Computed values

## La$_2$Sn [#139]
r²SCAN results
volume per atom: 32.0 Å3/atom